Simulation summary

Ca₆Pt₅Au (Immm, #71), (001) face, film thickness 22.0 Å | DFT-r2SCAN | surface energy σ 0.87 J/m2
TaNb₂N₃ (Imm2, #44) | TPSS | average DOS within approximately ±0.4 eV of the Fermi level 0.124 states/eV per atom
LiLuNiGe (F-43m, #216) | DFT-r2SCAN | heat of formation -0.59 eV per atom
ZrTa₅Mo₆ (Immm, #71), (001) face, film thickness 6.8 Å | BLYP | average DOS within approximately ±0.2 eV of the Fermi level 1.132 states/eV per atom
Sc₆PtCu₅ (Cmmm, #65) | DFT-PBEsol | average DOS within approximately ±0.4 eV of the Fermi level 0.758 states/eV per atom | Hill-averaged shear modulus GH 44.67 GPa | Young's modulus (Voigt–Reuss–Hill average) 117.5 GPa | Poisson's ratio (Voigt–Reuss–Hill average) 0.315 | longitudinal wave velocity of the polycrystalline aggregate 5.047 km/s | polycrystalline shear wave velocity 2.621 km/s
Ti₅MoSe₈ (P-1, #2), close dopant pair | DFT-HSE06 (remark: doubtful: it includes the strain energy of another functional's geometry) | binding energy Eb of the defect pair (negative for attraction) 0.062 eV
ordered Ga₀.₈₇₅Al₀.₁₂₅Sb (Cm, #8) | MS-PBEl | computed HOMO-LUMO energy gap ΔEHL 0.195 eV
LiAlSi2O6 (C222), Ge substituting for Al, 1 in 4 | DFT-HSE06 | cell parameter a 5.273 angstrom | b 9.168 angstrom | lattice constant c 5.464 angstrom | avg. dopant–NN distance (4 neighbors) 1.906 angstrom | change in average atomic volume 1.431 %
LaPdP (P63/mmc), Ag substituting for Pd, 1 in 8 | DFT-r2SCAN | ΔE_sub 1.60 eV
Nb₁₂BiSb₃ (Fm-3, #202) | DFT-PBEsol | heat of formation -0.27 eV per atom
LaCoZn (P-62m, #189), (10-10) face, film thickness 12.1 Å | DFT-HSE06 | computed band gap Eg 0.00 eV
Eu₂H₃Cl (P-3m1, #164), Se_Cl, on 1 of 4 sublattice sites | DFT-HSE06 | computed maximum gap around the Fermi energy 0.938 eV | computed HOMO-LUMO energy gap ΔEHL 0.286 eV | total spin magnetic moment of the cell 55 μ_B | largest local magnetic moment (spin contribution) 6.789 μ_B
Sc₃C₂Sb (P6₃/mmc, #194), Va_Sc⁰ (3-fold site), 36 atoms per supercell, pure elements as reference | PET-OMat-S (machine-learned potential) | E_f 5.82 eV
Ti₅Se₄ (I4/m, #87), Ir_Ti (12-fold site), on 1 of 15 sublattice sites | DFT-r2SCAN | cell parameter a 9.753 angstrom | lattice constant c 3.437 angstrom | avg. dopant–NN distance (12 neighbors) 2.802 angstrom | change in average atomic volume -0.352 %
Cu2Al (Cmcm), (001) surface, 4.2 Å film | DFT-r2SCAN | surface energy σ 1.32 J/m2
ordered In₀.₂₅Al₀.₇₅Sb (I-42m, #121), Liᵢ⁰, 32 atoms per supercell, pure elements as reference | DFT-PBEsol | E_f 0.11 eV
TiTaMo₂ (P4/mmm, #123) | DFT-HSE06 | average DOS within approximately ±0.4 eV of the Fermi level 1.059 states/eV per atom
Fe₂PdNi (I4/mmm, #139), Al_Fe, on 1 of 16 sublattice sites | DFT-r2SCAN | average DOS within approximately ±0.4 eV of the Fermi level 0.565 states/eV per atom | spin polarization P close to the Fermi level -54.71 % | total spin magnetic moment of the cell 51.67 μ_B | largest local magnetic moment (spin contribution) 3.028 μ_B
kaliochalcite (KH₃Cu₂S₂O₁₀), Sᵢ⁰, supercell of 36 atoms | DFT-PBEsol | computed maximum gap around the Fermi energy 1.834 eV | computed HOMO-LUMO energy gap ΔEHL 0.000 eV
CuGaGe (F-43m, #216), (110) face, film thickness 8.2 Å | HISS+SOC (remark: doubtful: it includes the strain energy of another functional's geometry) | surface energy σ 0.72 J/m2
ordered Zr₀.₅Ti₀.₅Si₂ (Pmma, #51) | DFT-r2SCAN | volume per atom 15.5 Å³/atom
Y4Au3Zn (P4/mmm), (110) surface, 12.6 Å film | vdW-DF-cx | average DOS within approximately ±0.2 eV of the Fermi level 0.763 states/eV per atom
K₄LiAg₃Se₄ (I-42m, #121) | PET-MAD-S 1.6 (machine-learned potential) | heat of formation -0.96 eV per atom
SbGaTe₃ (P2₁/m, #11) | r²SCAN+D3(BJ) | volume per atom 33.2 Å³/atom